Computed values

| crystal | space group | theory | computed band-gap energy [eV] | measured |
|---|---|---|---|---|
| TiS3 | P2_1/m | BEEF-vdW | 0.32 | band gap 1.3 eV |
| LiIn2AsS2 | I-4m2 | GAM | 0.70 | - |